Computed values

We ran HISS on a Si dangling bond (backed by three O) with added OH near the interface of SiO2 on Si(110) (at a depth of 4.3 Å in amorphous SiO$_2$ from interface 2) (remark: one site in one model; shallow levels aren't counted; a lower structure may be missing) and found that its stable charge state throughout the Si band gap is 0.00 e.